* Ba$_{8}$Sb$_{5}$Te (I$\bar{4}$), neutral Ba vacancy (VBa) (site 1 of 2), 28 atoms per supercell, pure elements as reference: HSE06 (remark: doubtful: it includes the strain energy of another functional's geometry) defect formation energy 4.13 eV
* Pd7Ag (Fm-3m), neutral He interstitial, 32-atom cell, Pd-rich: r²SCAN defect formation energy 3.61 eV
* Ag$_{5}$Cu$_{6}$Al (Cm), neutral H interstitial defect (H$_\text{i}$), 36 atoms per supercell, pure elements as reference: SG4 (remark: doubtful: it includes the strain energy of another functional's geometry) defect formation energy 0.25 eV
* Ca$_{5}$Ir$_{2}$Bi (Fmmm), neutral Ir-on-Ca antisite (IrCa) (14-fold site), 32 atoms per supercell, pure elements as reference: r²SCAN defect formation energy 1.21 eV
* Zr4MoIn3 (P4/mmm), neutral Mo interstitial, 32-atom cell, from the pure elements: OFR2 (remark: doubtful: it includes the strain energy of another functional's geometry) defect formation energy 2.49 eV
* Y$_{6}$Rh$_{5}$Ga (C2/m), neutral Ga-on-Rh antisite (GaRh) (site 3 of 3), 24 atoms per supercell, pure elements as reference: HSE06 (remark: doubtful: it includes the strain energy of another functional's geometry) defect formation energy 0.75 eV
* TiRhCu$_{4}$ (F$\bar{4}$3m), neutral Ti-on-Rh antisite (TiRh), 24 atoms per supercell, pure elements as reference: PET-OMat-S (machine-learned potential) defect formation energy 0.63 eV
* Sr2MgS3 (P-3m1), neutral Cu interstitial, 24-atom cell, from the pure elements: r²SCAN+rVV10 defect formation energy 3.17 eV
* Bi$_{5}$S$_{8}$ (F$\bar{4}$3m), neutral S vacancy (VS) (4-fold site), 26-site supercell, μ_Bi at the Bi-rich limit: SevenNet-l3i5 (machine-learned potential) defect formation energy -0.34 eV
* Ti$_{2}$CN (P3m1), neutral N vacancy (VN) (site 3 of 3), 48 atoms per supercell, pure elements as reference: r²SCAN defect formation energy 3.07 eV
* Na2ScAgF6 (R3), neutral F interstitial, 30-atom cell, from the pure elements: r²SCAN+D3(BJ)-ATM (remark: doubtful: it includes the strain energy of another functional's geometry) defect formation energy -1.07 eV
* Hf4Zr2C3N3 (Pmm2), neutral Zr vacancy (site 2 of 2), 24-atom cell, from the pure elements: r²SCAN defect formation energy 4.51 eV
* Ta$_{5}$BGe$_{3}$ (P6$_{3}$/mcm), neutral Ge vacancy (VGe), 36 atoms per supercell, pure elements as reference: HSE06 (remark: doubtful: it includes the strain energy of another functional's geometry) defect formation energy 2.46 eV
* BaAgBiS3 (P21/m), neutral Ba-on-Bi antisite, 24-atom cell, from the pure elements: PBEsol defect formation energy -2.44 eV
* Hf$_{3}$ZrC$_{2}$Te$_{2}$ (P3m1), neutral N interstitial defect (N$_\text{i}$), 32 atoms per supercell, pure elements as reference: r²SCAN defect formation energy 1.03 eV
* ordered Sc$_{0.875}$In$_{0.125}$N (Pmmm), neutral N vacancy (VN) (site 2 of 5), 32 atoms per supercell, pure elements as reference: r²SCAN+D3(BJ)-ATM defect formation energy 4.26 eV
* Nb$_{2}$WAlC$_{2}$ (P6$_{3}$mc), neutral C vacancy (VC) (next to 3 Nb and 3 W), 48 atoms per supercell, pure elements as reference: PET-OMAD-S (machine-learned potential) defect formation energy 0.50 eV
* Y$_{3}$Pt$_{2}$Zn$_{9}$ (C2/m), neutral Pt-on-Zn antisite (PtZn) (5-fold site), 28 atoms per supercell, pure elements as reference: HSE06 (remark: doubtful: it includes the strain energy of another functional's geometry) defect formation energy -1.33 eV
* Pt$_{4}$Cu$_{3}$ (R3), neutral Pt vacancy (VPt) (site 2 of 2), 28-site supercell, μ_Cu at the Cu-rich limit: r²SCAN defect formation energy 1.06 eV
* Pt$_{6}$PdNi (P4/mmm), neutral Pt vacancy (VPt) (next to 4 Ni and 8 Pt), 32 atoms per supercell, pure elements as reference: BEEF-vdW (remark: doubtful: it includes the strain energy of another functional's geometry) defect formation energy 0.57 eV
* Mg7ZnO8 (P4/mmm), neutral Mg vacancy (site 4 of 4), 32-atom cell, from the pure elements: SCAN (remark: doubtful: it includes the strain energy of another functional's geometry) defect formation energy 8.32 eV
* Zr$_{2}$Pd$_{2}$Cu$_{2}$GaAl (P$\bar{4}$m2), neutral Cu vacancy (VCu), 32 atoms per supercell, pure elements as reference: r²SCAN defect formation energy 0.39 eV
* In2AlN2As (P3m1), neutral N vacancy (next to 4 In), 24-atom cell, from the pure elements: PET-OMat-S (machine-learned potential) defect formation energy 1.03 eV
* LaYSc$_{2}$O$_{6}$ (Pmn2$_{1}$), neutral La vacancy (VLa), 40 atoms per supercell, pure elements as reference: PBEsol defect formation energy 12.52 eV